formula & space group & system & functional & remark & result \\
\hline
InGaAlP$_{3}$(110) slab & C222$_{1}$ & film 15.9 angstroms in thickness & GGA-PBE & - & calculated band gap 0.73 eV \\
Sc$_{3}$InAlN$_{5}$(110) slab & I4mm & film 6.7 angstroms in thickness & GGA-PBEsol & - & mean distance to the nearest neighbour 2.112 Å; distance between the film's outermost nuclei 4.671 Å; shortest distance between two atoms 1.930 Å \\
hcp Hf & P63/mmc & (10-10) surface, 8.2 Å film & PET-OMat-S (machine-learned potential) & - & surface energy 1.95 J/m2 \\
Ta2O5 & Cmmm & (010) surface, 19.5 Å film & GGA-PBE & doubtful: it includes the strain energy of another functional's geometry & surface energy 0.54 J/m2 \\
WSSe & P$\bar{3}$m1 & 2D slab, 4-layer slab & r²SCAN & - & mean electron mass 0.57 m_e \\
Ga$_{3}$Al$_{2}$As$_{2}$Sb$_{3}$(11$\bar{2}$0) slab & R3m & film 6.4 angstroms in thickness & PET-MAD-S 1.6 (machine-learned potential) & - & surface energy 0.66 J/m2 \\
wurtzite SiGe & - & - & GGA-PBE & - & volume 21.9 Å³/atom \\
GeSiC(11$\bar{2}$0) slab & P3m1 & film 10.0 angstroms in thickness & GGA-PBE & - & surface energy 0.59 J/m2 \\
molybdenum mononitride & P6$_{3}$/mmc & neutral vacant N site ($\mathrm{Va_{N}}$), 32 atoms per supercell & r²SCAN & - & mean outward shift of the defect site's first shell of neighbours -0.013 Å; largest shift of a host atom 0.059 Å \\
TiMoCN & P3m1 & - & GGA-PBE & - & net moment 0.19 μB/atom \\
Al$_{4}$SnO$_{8}$ & C2/m & neutral vacant O site ($\mathrm{Va_{O}}$) (next to 3 Al), 26-atom supercell, elemental reference states & r²SCAN & doubtful: it includes the strain energy of another functional's geometry & defect formation energy 6.92 eV \\
ordered Ba0.5Sr0.5HfO3 & I-42m & (100) surface plane, 11.6 Å film & GGA-PBEsol & - & surface energy 1.32 J/m2 \\